Simulation summary

Formula & Symmetry & System & Method & Surface energy per unit area [J/m2] \\
\hline
YPdAuAg (100) & I-4m2 & thickness t = 6.2 Å & r²SCAN & 1.19 \\